compound; symmetry; theory; result
tetragonal Y2GeMoO8; I-4, No. 82; r2SCAN meta-GGA; "principal component of the electric field gradient at the germanium site 3.34 ×10²¹ V/m²; EFG asymmetry parameter η at the Ge site 0.00; unsigned quadrupole coupling constant (QCC) of Ge 15.8 MHz; highest zero-field quadrupole resonance frequency of the Ge nuclei 2.64 MHz; principal component of the electric field gradient at the molybdenum site 12.5 ×10²¹ V/m²; EFG asymmetry parameter η at the Mo site 0.00"
Nb3Mn8Rh; P3m1; r2SCAN meta-GGA; "principal component of the electric field gradient at the rhodium site -1.47 ×10²¹ V/m²; EFG asymmetry parameter η at the Rh site 0.06"
tetragonal SrMg2Au2; P4/mmm, No. 123; r2SCAN meta-GGA; "principal component of the electric field gradient at the strontium site 2.72 ×10²¹ V/m²; EFG asymmetry parameter η at the Sr site 0.00; unsigned quadrupole coupling constant (QCC) of Sr 20.1 MHz; highest zero-field quadrupole resonance frequency of the Sr nuclei 3.35 MHz; principal component of the electric field gradient at the magnesium site 1.35 ×10²¹ V/m²; EFG asymmetry parameter η at the Mg site 0.57"
rhombohedral Tl3Y3HfTe8; R-3m, No. 166; r2SCAN+rVV10; "principal component of the electric field gradient at the thallium site -4.71 ×10²¹ V/m²; EFG asymmetry parameter η at the Tl site 0.34; principal component of the electric field gradient at the yttrium site -1.07 ×10²¹ V/m²; EFG asymmetry parameter η at the Y site 0.36; principal component of the electric field gradient at the hafnium site -4.29 ×10²¹ V/m²; EFG asymmetry parameter η at the Hf site 0.00"
monoclinic PtIBr3; Cc, No. 9; r2SCAN+rVV10; "principal component of the electric field gradient at the iodine site 108 ×10²¹ V/m²; EFG asymmetry parameter η at the I site 0.15; unsigned quadrupole coupling constant (QCC) of I 1793 MHz; highest zero-field quadrupole resonance frequency of the I nuclei 536 MHz"
monoclinic SrReN3; C2/c, No. 15; r2SCAN meta-GGA; "principal component of the electric field gradient at the rhenium site 12.8 ×10²¹ V/m²; EFG asymmetry parameter η at the Re site 0.60; unsigned quadrupole coupling constant (QCC) of Re 602 MHz; highest zero-field quadrupole resonance frequency of the Re nuclei 170 MHz"
K2Cd2Te2Se; C2/m; r2SCAN+rVV10; "principal component of the electric field gradient at the potassium site 2.37 ×10²¹ V/m²; EFG asymmetry parameter η at the K site 0.09; unsigned quadrupole coupling constant (QCC) of K 3.45 MHz; highest zero-field quadrupole resonance frequency of the K nuclei 1.73 MHz; principal component of the electric field gradient at the cadmium site 3.14 ×10²¹ V/m²; EFG asymmetry parameter η at the Cd site 0.99"
orthorhombic AgCuSn2Te4; Fmm2, No. 42; r2SCAN+rVV10; "principal component of the electric field gradient at the tin site 3.49 ×10²¹ V/m²; EFG asymmetry parameter η at the Sn site 0.63"
orthorhombic CsAuF4; Immm, No. 71; r2SCAN meta-GGA; "principal component of the electric field gradient at the cesium site -5.38 ×10²¹ V/m²; EFG asymmetry parameter η at the Cs site 0.11; unsigned quadrupole coupling constant (QCC) of Cs 0.446 MHz; highest zero-field quadrupole resonance frequency of the Cs nuclei 0.096 MHz"
rhombohedral Ca2ZrNi9; R-3m, No. 166; r2SCAN meta-GGA; "principal component of the electric field gradient at the calcium site -0.84 ×10²¹ V/m²; EFG asymmetry parameter η at the Ca site 0.00; unsigned quadrupole coupling constant (QCC) of Ca 0.831 MHz; highest zero-field quadrupole resonance frequency of the Ca nuclei 0.178 MHz; principal component of the electric field gradient at the zirconium site 9.06 ×10²¹ V/m²; EFG asymmetry parameter η at the Zr site 0.00"
orthorhombic BaCuSi2As3; Pnma, No. 62; r2SCAN meta-GGA; "principal component of the electric field gradient at the barium site -3.76 ×10²¹ V/m²; EFG asymmetry parameter η at the Ba site 0.03; unsigned quadrupole coupling constant (QCC) of Ba 21.5 MHz; highest zero-field quadrupole resonance frequency of the Ba nuclei 10.7 MHz; principal component of the electric field gradient at the copper site 5.47 ×10²¹ V/m²; EFG asymmetry parameter η at the Cu site 0.10"
tetragonal Y2Cu4AuGa3; P-4m2, No. 115; r2SCAN meta-GGA; "principal component of the electric field gradient at the yttrium site 2.61 ×10²¹ V/m²; EFG asymmetry parameter η at the Y site 0.30"
cubic Rb2GeF6; -; r2SCAN meta-GGA; "principal component of the electric field gradient at the rubidium site 0.00 ×10²¹ V/m²; principal component of the electric field gradient at the germanium site 0.00 ×10²¹ V/m²; principal component of the electric field gradient at the fluorine site 12.4 ×10²¹ V/m²; EFG asymmetry parameter η at the F site 0.00"
monoclinic ordered ZnGa2.5Al2.5; C2/m, No. 12; r2SCAN meta-GGA; "principal component of the electric field gradient at the zinc site -4.50 ×10²¹ V/m²; EFG asymmetry parameter η at the Zn site 0.35; unsigned quadrupole coupling constant (QCC) of Zn 13.3 MHz; highest zero-field quadrupole resonance frequency of the Zn nuclei 3.89 MHz"
orthorhombic CaAg3In3; Pmmn, No. 59; r2SCAN meta-GGA; "principal component of the electric field gradient at the calcium site -0.28 ×10²¹ V/m²; EFG asymmetry parameter η at the Ca site 0.42; unsigned quadrupole coupling constant (QCC) of Ca 0.277 MHz; highest zero-field quadrupole resonance frequency of the Ca nuclei 0.058 MHz"
rhombohedral KCeSeS; R3m, No. 160; r2SCAN+rVV10; "principal component of the electric field gradient at the potassium site -1.22 ×10²¹ V/m²; EFG asymmetry parameter η at the K site 0.00; unsigned quadrupole coupling constant (QCC) of K 1.78 MHz; highest zero-field quadrupole resonance frequency of the K nuclei 0.889 MHz; principal component of the electric field gradient at the selenium site 0.88 ×10²¹ V/m²; EFG asymmetry parameter η at the Se site 0.00"
Sc3Bi2Te; C2/m; r2SCAN+rVV10; "principal component of the electric field gradient at the tellurium site -0.66 ×10²¹ V/m²; EFG asymmetry parameter η at the Te site 0.01"
hexagonal YNi3Cu2; P6/mmm, No. 191; r2SCAN meta-GGA; "principal component of the electric field gradient at the yttrium site 5.12 ×10²¹ V/m²; EFG asymmetry parameter η at the Y site 0.00; principal component of the electric field gradient at the nickel site 3.48 ×10²¹ V/m²; EFG asymmetry parameter η at the Ni site 0.68; unsigned quadrupole coupling constant (QCC) of Ni 13.6 MHz; highest zero-field quadrupole resonance frequency of the Ni nuclei 7.32 MHz"
orthorhombic Zr6C4Sb; Cmcm, No. 63; r2SCAN meta-GGA; "principal component of the electric field gradient at the antimony site -6.06 ×10²¹ V/m²; EFG asymmetry parameter η at the Sb site 0.63; unsigned quadrupole coupling constant (QCC) of Sb 79.6 MHz; highest zero-field quadrupole resonance frequency of the Sb nuclei 22.4 MHz"
KTmSnCl6; P312; r2SCAN+rVV10; "principal component of the electric field gradient at the potassium site 0.23 ×10²¹ V/m²; EFG asymmetry parameter η at the K site 0.00; unsigned quadrupole coupling constant (QCC) of K 0.340 MHz; highest zero-field quadrupole resonance frequency of the K nuclei 0.170 MHz; principal component of the electric field gradient at the tin site 2.03 ×10²¹ V/m²; EFG asymmetry parameter η at the Sn site 0.00"
rhombohedral Y3Ir8Zn; R3m, No. 160; r2SCAN meta-GGA; "principal component of the electric field gradient at the zinc site -1.90 ×10²¹ V/m²; EFG asymmetry parameter η at the Zn site 0.00; unsigned quadrupole coupling constant (QCC) of Zn 5.61 MHz; highest zero-field quadrupole resonance frequency of the Zn nuclei 1.68 MHz"
CrB4; Pnnm; r2SCAN meta-GGA; "principal component of the electric field gradient at the chromium site 7.00 ×10²¹ V/m²; EFG asymmetry parameter η at the Cr site 0.85; unsigned quadrupole coupling constant (QCC) of Cr 25.4 MHz; highest zero-field quadrupole resonance frequency of the Cr nuclei 14.1 MHz"
monoclinic C16H14OS; Pc, No. 7; r2SCAN+rVV10; "principal component of the electric field gradient at the oxygen site 17.4 ×10²¹ V/m²; EFG asymmetry parameter η at the O site 0.75; unsigned quadrupole coupling constant (QCC) of O 10.7 MHz; highest zero-field quadrupole resonance frequency of the O nuclei 2.96 MHz; principal component of the electric field gradient at the sulfur site 17.5 ×10²¹ V/m²; EFG asymmetry parameter η at the S site 0.79"
tetragonal VRuRhGa; P4mm, No. 99; r2SCAN meta-GGA; "principal component of the electric field gradient at the vanadium site 2.66 ×10²¹ V/m²; EFG asymmetry parameter η at the V site 0.00; unsigned quadrupole coupling constant (QCC) of V 3.35 MHz; highest zero-field quadrupole resonance frequency of the V nuclei 0.717 MHz; principal component of the electric field gradient at the ruthenium site -1.70 ×10²¹ V/m²; EFG asymmetry parameter η at the Ru site 0.00"
orthorhombic Ba2CeGaS5; Cmc21, No. 36; r2SCAN+rVV10; "principal component of the electric field gradient at the gallium site -6.01 ×10²¹ V/m²; EFG asymmetry parameter η at the Ga site 0.16; unsigned quadrupole coupling constant (QCC) of Ga 24.8 MHz; highest zero-field quadrupole resonance frequency of the Ga nuclei 12.5 MHz"
monoclinic Zr2In; C2/m, No. 12; r2SCAN meta-GGA; "principal component of the electric field gradient at the indium site 8.08 ×10²¹ V/m²; EFG asymmetry parameter η at the In site 0.80; unsigned quadrupole coupling constant (QCC) of In 151 MHz; highest zero-field quadrupole resonance frequency of the In nuclei 23.8 MHz"
tetragonal La2Y2CBi2; I4/mmm, No. 139; r2SCAN+rVV10; "principal component of the electric field gradient at the lanthanum site -12.8 ×10²¹ V/m²; EFG asymmetry parameter η at the La site 0.00; unsigned quadrupole coupling constant (QCC) of La 63.9 MHz; highest zero-field quadrupole resonance frequency of the La nuclei 13.7 MHz; principal component of the electric field gradient at the yttrium site -23.8 ×10²¹ V/m²; EFG asymmetry parameter η at the Y site 0.08"
rhombohedral RbK2Au3P2; R-3m, No. 166; r2SCAN+rVV10; "principal component of the electric field gradient at the rubidium site -3.80 ×10²¹ V/m²; EFG asymmetry parameter η at the Rb site 0.00; unsigned quadrupole coupling constant (QCC) of Rb 12.3 MHz; highest zero-field quadrupole resonance frequency of the Rb nuclei 6.13 MHz; principal component of the electric field gradient at the potassium site 0.23 ×10²¹ V/m²; EFG asymmetry parameter η at the K site 0.00"
monoclinic Pt4Cu3Ga2; C2/m, No. 12; r2SCAN meta-GGA; "principal component of the electric field gradient at the gallium site 3.94 ×10²¹ V/m²; EFG asymmetry parameter η at the Ga site 0.15; unsigned quadrupole coupling constant (QCC) of Ga 16.3 MHz; highest zero-field quadrupole resonance frequency of the Ga nuclei 8.18 MHz"
monoclinic Y5SbTe5; C2/m, No. 12; r2SCAN+rVV10; "principal component of the electric field gradient at the antimony site 3.27 ×10²¹ V/m²; EFG asymmetry parameter η at the Sb site 0.12; unsigned quadrupole coupling constant (QCC) of Sb 42.9 MHz; highest zero-field quadrupole resonance frequency of the Sb nuclei 12.8 MHz"
Ba6BiP3; P21/m; r2SCAN+rVV10; "principal component of the electric field gradient at the bismuth site -9.92 ×10²¹ V/m²; EFG asymmetry parameter η at the Bi site 0.08; unsigned quadrupole coupling constant (QCC) of Bi 101 MHz; highest zero-field quadrupole resonance frequency of the Bi nuclei 16.9 MHz"
orthorhombic Y3Co2Ga9; Immm, No. 71; r2SCAN meta-GGA; "principal component of the electric field gradient at the cobalt site -0.67 ×10²¹ V/m²; EFG asymmetry parameter η at the Co site 0.70; unsigned quadrupole coupling constant (QCC) of Co 6.84 MHz; highest zero-field quadrupole resonance frequency of the Co nuclei 1.39 MHz"